First-principles data

## BaAgScSeS2 (space group Cmcm)
r2SCAN results
nearest neighbours (Ag–S): 2.46 Å
nearest neighbours (Ag–Se): 2.59 Å
nearest neighbours (Sc–S): 2.71 Å
nearest neighbours (Ba–Se): 3.18 Å